Computed values

With PBEsol (partly with r2SCAN force constants) + T-matrix and Boltzmann transport, we obtain for the $\mathrm{Ga_{Si}}$ defect in β-silicon carbide (charge -1, no free-carrier scattering, 1e20 defects/cm³) (remark: the same calculation in r2SCAN missed its lab check on dopants that give free carriers; the defect's scattering is probably a little low; may not be converged in the phonon mesh) a κ$_L$ (300 K, defect IFC perturbation only) of 397 W m-1 K-1. With HSE06 (partly with r2SCAN force constants) + T-matrix and Boltzmann transport, we obtain for Er on In's site in zinc-blende InP in F-43m (neutral, 1e20 defects/cm³) (remark: the same calculation in r2SCAN missed its lab check) a lattice thermal conductivity κ$_L$ at room temperature in the mass-only approximation for defect scattering of 43.3 W m-1 K-1 and a κ$_L$ (300 K, defect IFC perturbation only) of 32.3 W m-1 K-1. Calculations on W on Ga's site in zinc-blende GaAs in F-43m (charge +1, 2 unpaired electrons, no free-carrier scattering) with HSE06 (partly with r2SCAN force constants) + T-matrix and Boltzmann transport (remark: the same calculation in r2SCAN missed its lab check on dopants that give free carriers; the defect's scattering is probably a little low; leaves out scattering by the defect's spin or reorientation) yield a κ$_L$ at room temperature with 1 × 10¹⁷ defects/cm³ of 46.1 W m-1 K-1, a phonon heat conductivity for 1 × 10¹⁸ defects per cubic centimetre at room temperature of 45.6 W m-1 K-1, a lattice heat conductivity for 1 × 10¹⁹ defects per cubic centimeter at room temperature of 41.6 W m-1 K-1, a lattice thermal conductivity (LTC) with 1 × 10^20 defects/cm^3 at room temperature of 26.6 W m-1 K-1 and a lattice thermal conductivity κ$_L$ (300 K, 1e21 defects/cm³) of 10.5 W m-1 K-1. Calculations on the $\mathrm{C_{Be}}$ defect in wurtzite beryllium oxide (charge +2, no free-carrier scattering, 1e20 defects/cm³) with PBEsol (partly with r2SCAN force constants) + T-matrix and Boltzmann transport (remark: the same calculation in r2SCAN missed its lab check on dopants that give free carriers; the defect's scattering is probably a little low) yield a 300 K lattice thermal conductivity k$_{⊥c}$ of 194 W m-1 K-1 and a phonon thermal conductivity parallel to the c-axis at room temperature of 189 W m-1 K-1.